{"compound": "hexagonal W7Te6S8", "space_group": "P-6, hexagonal", "method": "DFT (r2SCAN)", "calculated Kane energy E_P of the lowest direct interband transition [eV]": 0.50}
{"compound": "trigonal BaMgCdBiSb", "space_group": "P3m1, trigonal", "method": "DFT (r2SCAN)", "cell volume per atom [A^3/atom]": 33.5}
{"compound": "tetragonal Pd-Cu-Be compound Pd2CuBe3", "space_group": "P4/mmm, tetragonal", "method": "DFT (r2SCAN)", "v_F (rms) [10⁵ m/s]": 9.45}
{"compound": "rhombohedral La2TiNbO3N3", "space_group": "R3, rhombohedral", "method": "DFT (r2SCAN)", "remark": "without LO-TO splitting", "highest phonon wavenumber at q = 0 (without LO–TO splitting) [cm⁻¹]": 908}
{"compound": "monoclinic niobium chromium carbide (Nb2Cr2C3)", "space_group": "C2/m, monoclinic", "system": "(2 0 1) face", "method": "DFT (r2SCAN)", "surface energy [J/m^2]": 1.99}
{"compound": "Ag3Au3Ge10P12", "space_group": "R3m", "system": "(0001) surface", "method": "r²SCAN+rVV10", "remark": "may be polar", "surface energy [J/m^2]": 1.05}
{"compound": "Si3O6At", "space_group": "C2/m", "method": "r²SCAN+rVV10", "cell volume per atom [A^3/atom]": 19.5}
{"compound": "orthorhombic ZnSnN2", "space_group": "Pna21, orthorhombic", "method": "DFT (r2SCAN)", "magnetic moment per atom [μ_B/atom]": 0.00}
{"compound": "rhombohedral TlSiTe3(10-17)", "space_group": "R-3, rhombohedral", "method": "DFT (r2SCAN)", "surface energy [J/m^2]": 0.10}
{"compound": "Mg2Mn2Al4Mo3O16", "space_group": "P63mc", "method": "hybrid DFT (HSE06)", "cell volume per atom [A^3/atom]": 10.4}
{"compound": "orthorhombic scandium oxide (Sc4O3)", "space_group": "Cmmm, orthorhombic", "method": "DFT (PBEsol)", "magnetic moment per atom [μ_B/atom]": 0.00}
{"compound": "triclinic V2SiO5", "space_group": "P-1, triclinic", "method": "DFT (r2SCAN)", "remark": "the magnetic order is undecided", "maximum local magnetic moment [μ_B]": 1.47, "saturation magnetisation μ_0M_s [T]": 0.00, "E(lowest non-FM order) − E(FM) [meV per magnetic atom]": -33}